First-principles data

SnGe2Si5 in P3m1, +0.8% biaxial strain in the (0001) plane by PBEsol+SOC → theoretical energy gap 0.0 eV
Co9MoTa2 in R3m, under biaxial strain of +1.6% in the (0001) plane by LAK → DOS near E_F (about ±0.4 eV) 0.778 states/eV per atom
ordered Mg3Sb1.5As0.5 in R-3m by DFT-r2SCAN → cell parameter a 9.061 Å, lattice parameter c 11.57 Å, theoretical density 3.549 g/cc, mean distance to the closest neighbouring atom 2.735 Å, shortest bond length from As to its first coordination sphere 2.693 Å, longest As bond length in the first coordination shell 2.693 Å
ZnGa2S4, sheet by DFT-HSE06 → IP 5.8 eV